La4InC (Cmcm)
functional: r²SCAN
ΔEf: -0.3 eV per atom

HfZr2Ni2Rh2As4 (Pm)
functional: r²SCAN
ΔEf: -0.9 eV per atom

Mn2Pt6Zn (P42/mnm)
functional: r²SCAN
ΔEf: -0.5 eV per atom

CaCo2Si4O12 (C2)
functional: r2SCAN+U
ΔEf: -2.6 eV per atom

La3BiAs (Pnma)
functional: r2SCAN+rVV10
ΔEf: -1.2 eV per atom

KCeTe2 (R-3m)
functional: r2SCAN+rVV10
ΔEf: -1.7 eV per atom

AgAu2AlTe4 (I-42m)
functional: r2SCAN+rVV10
ΔEf: -0.1 eV per atom

GaCr3Te6 (P3m1)
functional: r2SCAN+rVV10
ΔEf: -0.4 eV per atom